Within r2SCAN+rVV10, the reaction O-AlH2(NMe3)* + H2O → O-AlH(OH)(NMe3)* + H2 (co-reactant's ligand exchange; following O-H* + AlH3(NMe3) → O-AlH2(NMe3)* + H2; the grafted Al is bonded to one O of the surface) on α-cristobalite SiO2(101) with a single-silanol density of 4.9 nm⁻² (1.63 nm² cell) is found to have a d_Al–O (newly formed bond, final state) of 1.73 Å and a d_H–O (newly formed bond, final state) of 0.99 Å.